Calculated properties

Task: estimate the r²SCAN result for a neutral v_{O} center (6-fold site) in monoclinic Na2Zn2O3 (space group P2_1/c) (supercell size: 28 atoms, reference: pure elements).
Answer: formation energy 4.34 eV

Q: What does PET-OMat-S+D3(BJ) (machine-learned potential) give for a neutral Al_{Sb} center in rhombohedral InAlSbBi (space group R3m) (supercell size: 28 atoms, reference: pure elements)?
A: The formation energy is 1.71 eV.

Q: What does PET-OMAD-S (machine-learned potential) give for a neutral Ge-on-Si antisite (site 2 of 8) in GeSi2 (space group Cm) (24-atom cell, Si-rich)?
A: The formation energy is -0.02 eV.

Q: What does RPBE give for a neutral v_{Li} center (site 1 of 2) in monoclinic Li3PS2Se2 (space group C2) (supercell size: 32 atoms, reference: pure elements) (remark: doubtful: it includes the strain energy of another functional's geometry)?
A: The formation energy is 2.79 eV.

Task: estimate the LDA result for a neutral Sn-on-Si antisite in SnSi3C4 (space group P-43m) (64-atom cell, from the pure elements).
Answer: formation energy 2.36 eV

Task: estimate the SevenNet-0 (machine-learned potential) result for a neutral v_{Ru} center (next to 4 Nb and 8 Ru) in tetragonal TaNbRu6 (space group P4/mmm) (supercell size: 32 atoms, reference: pure elements).
Answer: formation energy 2.03 eV

Task: estimate the PBE+D3 result for a neutral v_{O} center in α-PbO2-type GeO2 (supercell size: 24 atoms, chemical potential limit: Ge-rich) (remark: doubtful: it includes the strain energy of another functional's geometry).
Answer: formation energy 1.68 eV

Task: estimate the PBEsol result for a neutral N_{i} center in tetragonal Zr2Al (space group I4/mcm) (supercell size: 24 atoms, chemical potential limit: Al-rich) (remark: doubtful: it includes the strain energy of another functional's geometry).
Answer: formation energy -3.15 eV